Q: What does r2SCAN give for the thorium gold germanide ThAu2Ge2 [#139]?
A: The volume is 20.4 Å³/atom.